Simulation summary

According to vdW-DF, Mg2Pd3Sb [P-3m1] (-1.2% (0001) biaxial strain) has a density of states N(E) averaged over approximately EF ± 0.2 eV of 0.346 states/eV per atom, a strain energy per atom of 2.853 meV atom⁻¹ and a mean in-plane stress (negative in compression) of -1.960 GPa.
According to HSE06, CsCl-type InRh has a density of states N(E) averaged over approximately EF ± 0.4 eV of 0.382 states/eV per atom.
According to MACE-MPA-0 (machine-learned potential), wolframite-type MoNiO4 (remark: not the ground state) has a volume per atom of 11 Å³/atom.
At the PBEsol level, ordered SnS0.2Se0.6Te0.2 [I4mm] shows a softest optical mode frequency at q = 0 (negative if unstable) of -61.82 1/cm.
According to optB88-vdW, WRu3O8 [Immm] has a density of states N(E) averaged over approximately EF ± 0.4 eV of 0.490 states/eV per atom.
At the OFR2 level, TiNbPtAl3 [Amm2] shows a density of states N(E) averaged over approximately EF ± 0.2 eV of 0.554 states/eV per atom.
According to HISS, In3N2P [P3m1] (+1% [11-20] uniaxial strain) has a volume per atom of 18 Å³/atom.
According to LDA, Al3Si2Ti3Zn [P-62m] has a volume per atom of 14 Å³/atom.
At the r2SCAN level, Nb2Pd3Zn6Zr [Imm2] shows a density of states N(E) averaged over approximately EF ± 0.4 eV of 0.355 states/eV per atom.
According to PBEsol, N6NbTi2Zr3 [P-3m1] has a volume per atom of 11 Å³/atom.
At the PBEsol level, AgPb2S4Y [P2/m] shows a Debye temperature ΘD from the average sound velocity of 235.7 K.
At the SevenNet-0 (machine-learned potential) level, LaPPt [P63/mmc] shows a softest optical mode frequency at q = 0 (negative if unstable) of 53.23 1/cm.
According to PBEsol, TiCuGa2 [P4/mmm] (remark: without LO-TO splitting) has a highest phonon wavenumber at q = 0 (without LO–TO splitting) of 301 1/cm.
At the MACE-MPA-0 (machine-learned potential) level, CaLiNi2Zn2 [P-3m1] shows a bulk modulus K of 52 GPa.
At the LDA level, Cu3Mg4Rh [P4/mmm] shows a volume per atom of 14 Å³/atom.
At the r²SCAN+rVV10 level, Br5Na2STa [I4mm] (remark: doubtful) shows a directional harmonic mean hole mass ⟨1/mh*⟩⁻¹ of 1.220 m_e.